Calculated properties

crystal & symmetry & system & functional & result \\
\hline
C2H8MgN2O4Te2 & P21/c & at 8 GPa & r2SCAN+rVV10 & cell parameter a 7.308 Å; cell parameter along the b axis 9.386 Å; cell length c 5.964 Å; density 3.353 g cm⁻³; mean NN distance 1.179 Å \\
Zr4Si2CN & P-3m1 & - & DFT (LDA) & near-Fermi-level density of states (DOS, window half-width ≈ 0.2 eV) 0.353 states/eV per atom \\